Simulation summary

Q: What does MS2 give for Ga2AlAs3 [I-4m2] (+1.2% biaxial strain in the (001) plane)?
A: The energy relative to the unstrained cell is 1.942 meV/atom and the mean in-plane stress, positive in tension is 1.193 GPa.

Q: What does PET-OMAD-S (machine-learned potential) give for CuBa$_{2}$P$_{2}$ [Cmc2$_{1}$] (under +4.5% shear between [100] and [001])?
A: The energy relative to the unstrained cell is 2.279 meV/atom and the shear stress is 0.651 GPa.

Q: What does r²SCAN give for NbGeO4 [Cmmm] (+2% biaxial strain in the (001) plane, other dimensions held) (remark: doubtful)?
A: The energy relative to the unstrained cell is 13.70 meV/atom.

Task: estimate the MACE-MPA-0+D3(BJ) (machine-learned potential) result for rhombohedral Mg5SSeTe3 [R3m, rhombohedral] (under uniaxial strain of +1.2% in the [1-100] direction).
Answer: energy relative to the unstrained cell 0.565 meV/atom and uniaxial stress, positive in tension 0.516 GPa

Task: estimate the r²SCAN result for In$_{2}$Pt$_{3}$ [P6$_{3}$/mmc] (uniaxially strained by -2% along [1$\bar{1}$00]).
Answer: energy relative to the unstrained cell 5.061 meV/atom and uniaxial stress, positive in tension -4.415 GPa

Q: What does SevenNet-0+D3(BJ) (machine-learned potential) give for ZrAs$_{2}$O$_{6}$F$_{2}$ [P$\bar{3}$m1] (+2.4% [0001] uniaxial strain, lateral dimensions fixed)?
A: The energy relative to the unstrained cell is 0.528 meV/atom and the uniaxial stress, positive in tension is 0.416 GPa.

Task: estimate the r²SCAN result for VZr$_{8}$ [I4/mmm] (biaxial ε$_{∥}$ = +3%, (001) plane) (remark: doubtful).
Answer: energy relative to the unstrained cell 17.88 meV/atom

Q: What does PBEsol+D3(BJ) give for GaAl4N5 [I-4] (+2% uniaxial strain along [110])?
A: The energy relative to the unstrained cell is 3.161 meV/atom and the uniaxial stress, positive in tension is 4.861 GPa.